{"formula": "the reaction SiH2(CH3)2* → SiH(CH3)2* + H* on Mo(110)", "xc": "harmonic transition-state theory on r2SCAN+rVV10//rev-vdW-DF2", "remark": "the same calculation in rev-vdW-DF2 missed its lab check on barriers; it probably has a faster way to split", "log10 of the rate constant of the forward reaction in s⁻¹ at 200 °C": 12.7, "log10 of the rate constant of the forward reaction in s⁻¹ at 300 °C": 12.7, "log10 of the rate constant of the forward reaction in s⁻¹ at 400 °C": 12.7, "log10 of the backward rate constant in site⁻¹ s⁻¹ at 300 °C and unit coverages": 10.1, "log10 of the reactive sticking coefficient at 300 °C": 0.0}
{"formula": "the reaction Ru(dmbd)(CO)* → Ru(CO)* + dmbd* on Ru(10-11)", "case": "dmbd: 2,3-dimethylbutadiene", "xc": "harmonic transition-state theory on rev-vdW-DF2", "remark": "this method missed its lab check on barriers; close to its periodic image, so may depend on the cell's size; a much lower path may exist; no saddle, and the path may rise further", "log10 of the rate constant of the forward reaction in s⁻¹ at 200 °C": 1.9, "log10 of the rate constant of the forward reaction in s⁻¹ at 300 °C": 3.9, "log10 of the rate constant of the forward reaction in s⁻¹ at 400 °C": 5.2, "log10 of the backward rate constant in site⁻¹ s⁻¹ at 300 °C and unit coverages": 3.1}